First-principles data

With r2SCAN+rVV10, we obtain for monoclinic C12H8CdN4O2 (P21/c) an electrons per atom (filled shells, N 2p) of 3.5, a band centre from the valence band top (filled shells, N 2p) of -4.62 eV, an electrons per atom (filled shells, H 1s) of 0.7 and a band centre from the valence band top (filled shells, H 1s) of -6.75 eV.
Calculations on trigonal PdIrSbO6 (P-31c) with r2SCAN yield an electrons per atom (filled shells, Pd 4d) of 8.3, a band centre from the Fermi level (filled shells, Pd 4d) of -2.83 eV, an electrons per atom (filled shells, Ir 5d) of 6.5, a band centre from the Fermi level (filled shells, Ir 5d) of -4.14 eV, an electrons per atom (filled shells, Sb 5s) of 0.8 and a band centre from the Fermi level (filled shells, Sb 5s) of -8.89 eV.
Calculations on Ba2CuAu6Si (R-3m) with r2SCAN yield an electrons per atom (filled shells, Ba 5p) of 6.0, a band centre from the Fermi level (filled shells, Ba 5p) of -14.18 eV, an electrons per atom (filled shells, Cu 3d) of 9.8, a band centre from the Fermi level (filled shells, Cu 3d) of -2.82 eV, an electrons per atom (filled shells, Au 5d) of 9.7 and a band centre from the Fermi level (filled shells, Au 5d) of -4.80 eV.
With r2SCAN+U, we obtain for orthorhombic Sr2VMoO6 (Cmmm) an electrons per atom (filled shells, V 3d) of 3.0, a band centre from the valence band top (filled shells, V 3d) of -4.21 eV, an electrons per atom (filled shells, Mo 4d) of 3.8, a band centre from the valence band top (filled shells, Mo 4d) of -4.90 eV, an electrons per atom (filled shells, O 2p) of 5.1 and a band centre from the valence band top (filled shells, O 2p) of -4.52 eV.
Calculations on tetragonal YPt3As (I4mm) with r2SCAN yield an electrons per atom (filled shells, As 4p) of 3.5 and a band centre from the Fermi level (filled shells, As 4p) of -5.57 eV.
With r2SCAN+rVV10, we obtain for monoclinic CH4LaNaO7P2 (P21/c) an electrons per atom (filled shells, C 2p) of 3.6, a band centre from the valence band top (filled shells, C 2p) of -3.91 eV, an electrons per atom (filled shells, P 3p) of 1.2, a band centre from the valence band top (filled shells, P 3p) of -4.61 eV, an electrons per atom (filled shells, O 2p) of 5.0 and a band centre from the valence band top (filled shells, O 2p) of -2.47 eV.
Calculations on rhombohedral Ca3Pt7Au2 (R-3m) with r2SCAN yield an electrons per atom (filled shells, Pt 5d) of 9.1, a band centre from the Fermi level (filled shells, Pt 5d) of -3.24 eV, an electrons per atom (filled shells, Au 5d) of 9.7 and a band centre from the Fermi level (filled shells, Au 5d) of -4.64 eV.
With r2SCAN, we obtain for MgNb5O8 (P4/m) an electrons per atom (filled shells, Nb 4d) of 3.3, a band centre from the Fermi level (filled shells, Nb 4d) of -4.05 eV, an electrons per atom (filled shells, O 2p) of 4.9 and a band centre from the Fermi level (filled shells, O 2p) of -5.77 eV.
Calculations on monoclinic C16H10O6 (P21/c) with r2SCAN+rVV10 yield an electrons per atom (filled shells, C 2p) of 2.6, a band centre from the valence band top (filled shells, C 2p) of -4.36 eV, an electrons per atom (filled shells, H 1s) of 0.6, a band centre from the valence band top (filled shells, H 1s) of -5.27 eV, an electrons per atom (filled shells, O 2p) of 4.6 and a band centre from the valence band top (filled shells, O 2p) of -3.58 eV.
With r2SCAN, we obtain for Y2AgAu3Al4 (P-4m2) an electrons per atom (filled shells, Al 3p) of 2.5 and a band centre from the Fermi level (filled shells, Al 3p) of -3.22 eV.
Calculations on orthorhombic Mn2Pd5Zn (Pbam) with r2SCAN yield an electrons per atom (filled shells, Mn 3d) of 5.4, a band centre from the Fermi level (filled shells, Mn 3d) of -3.02 eV, an electrons per atom (filled shells, Pd 4d) of 9.5, a band centre from the Fermi level (filled shells, Pd 4d) of -2.81 eV, an electrons per atom (filled shells, Zn 3d) of 10 and a band centre from the Fermi level (filled shells, Zn 3d) of -7.05 eV.
With r2SCAN, we obtain for hexagonal La3Pd3Au2 (P-62m) an electrons per atom (filled shells, Au 5d) of 9.5 and a band centre from the Fermi level (filled shells, Au 5d) of -4.94 eV.
Calculations on monoclinic K3Cu2ZnF9 (C2) with r2SCAN+U yield an electrons per atom (filled shells, K 3p) of 6.0, a band centre from the valence band top (filled shells, K 3p) of -10.94 eV, an electrons per atom (filled shells, Cu 3d) of 9.1, a band centre from the valence band top (filled shells, Cu 3d) of -3.07 eV, an electrons per atom (filled shells, Zn 3d) of 9.9 and a band centre from the valence band top (filled shells, Zn 3d) of -3.59 eV.
With r2SCAN+rVV10, we obtain for monoclinic C6H11NO2 (P21/c) an electrons per atom (filled shells, N 2p) of 3.7 and a band centre from the valence band top (filled shells, N 2p) of -4.88 eV.
Calculations on hexagonal Tm2Mn12P7 (P-6) with r2SCAN yield an electrons per atom (filled shells, Tm 5d) of 2.4, an electrons per atom (filled shells, Mn 3d) of 5.8, a band centre from the Fermi level (filled shells, Mn 3d) of -2.74 eV, an electrons per atom (filled shells, P 3p) of 4.0 and a band centre from the Fermi level (filled shells, P 3p) of -4.85 eV.
Calculations on monoclinic BaTiO3 (C2/c) with r2SCAN yield an electrons per atom (filled shells, Ba 5p) of 5.9, a band centre from the valence band top (filled shells, Ba 5p) of -10.52 eV, an electrons per atom (filled shells, Ti 3d) of 2.0, a band centre from the valence band top (filled shells, Ti 3d) of -2.59 eV, an electrons per atom (filled shells, O 2p) of 5.1 and a band centre from the valence band top (filled shells, O 2p) of -1.82 eV.